tetragonal BaLuRu4Ge4 (P4/mmm, tetragonal) | r²SCAN | density 8.66 g/cm³ | cohesive energy 5.28 eV/atom | states at Fermi level 0.417 per eV per atom
tetragonal ordered NiSe0.5S0.5 (P-4m2, tetragonal) | r²SCAN | density 5.58 g/cm³ | energy above competing phases 82 meV/atom | cohesive energy 4.03 eV/atom | states at Fermi level 0.24 per eV per atom
orthorhombic NaTaS3 (Cmcm, orthorhombic) | r²SCAN | density 5.12 g/cm³ | cohesive energy 4.73 eV/atom
orthorhombic triphosphorus pentanitride (P3N5) (Imm2, orthorhombic) | GGA-PBE | density 3.28 g/cm³ | energy above competing phases 203 meV/atom | cohesive energy 4.66 eV/atom [experiment: density 3.65 g/cm³ (γ)]
tetragonal copper nickel tin sulfide (Cu2NiSnS4) (I-4, tetragonal) | r²SCAN | density 4.72 g/cm³ | cohesive energy 3.86 eV/atom
hexagonal Ca5CdPb3 (P63/mcm, hexagonal) | r²SCAN | density 5.71 g/cm³ | energy above competing phases 35 meV/atom | cohesive energy 2.83 eV/atom | states at Fermi level 0.67 per eV per atom
hexagonal silicon (Si) (P6122, hexagonal) | r²SCAN | density 2.13 g/cm³ | energy above competing phases 74 meV/atom | cohesive energy 4.59 eV/atom [experiment: Si (Fd-3m): cohesive energy 4.68 eV per atom (sublimation energy); Si (α): density 2.33 g/cm³ (298 K)]
monoclinic CrMn2As2 (C2/m, monoclinic) | r²SCAN | density 5.64 g/cm³ | cohesive energy 3.46 eV/atom | states at Fermi level 0.10 per eV per atom
rock-salt LuTe (Fm-3m), no spin | r²SCAN | density 9.21 g/cm³ | cohesive energy 4.53 eV/atom | states at Fermi level 0.54 per eV per atom
Cu2CrO5 (I41/a) | r²SCAN | density 4.64 g/cm³ | cohesive energy 4.40 eV/atom
trigonal Tl2Lu2CdTe5 (P3m1, trigonal) | GGA-PBE | density 7.21 g/cm³ | energy above competing phases 16 meV/atom | cohesive energy 3.39 eV/atom
orthorhombic RbLiReCl6 (Pmmm, orthorhombic) | r²SCAN+rVV10 | density 3.38 g/cm³ | energy above competing phases 176 meV/atom | cohesive energy 3.42 eV/atom
monoclinic FrFeF3 (C2/c, monoclinic) | r²SCAN+U | density 5.77 g/cm³ | energy above competing phases 19 meV/atom
monoclinic KCuAu2S2 (C2/c, monoclinic) | r²SCAN | density 6.09 g/cm³ | cohesive energy 3.45 eV/atom
FeRh2Cd (Fm-3m) | r²SCAN | density 10.51 g/cm³ | energy above competing phases 91 meV/atom | cohesive energy 4.30 eV/atom | states at Fermi level 0.34 per eV per atom
cubic Cs2GeBr6 (Fm-3m, cubic) | r²SCAN+rVV10 | density 4.53 g/cm³ | energy above competing phases -20 meV/atom | cohesive energy 2.92 eV/atom